Calculated properties

PBEsol on HSE06 geometries predicts that F on O's site next to F on O's site in HfO2 (Pca21) (charge +1, spin 1/2, on the O site with 3 Hf at a mean 2.10 Å and the O site with 3 Hf at a mean 2.10 Å, about C1 symmetry, nucleus: Hf with 7 O at 2.05 to 2.23 Å, 3.34 Å from the atom with the most spin) (remark: hardly checked against measurements for such a metal; this charge is never the stable one; the electron may be partly the host's own; the orbital term is left out, and may be large; the isotropic part lacks core polarization) has an isotropic ¹⁷⁷Hf hyperfine coupling a of 35.2 MHz and an axial ¹⁷⁷Hf hyperfine coupling b (A∥ = a + 2b) of -1.09 MHz.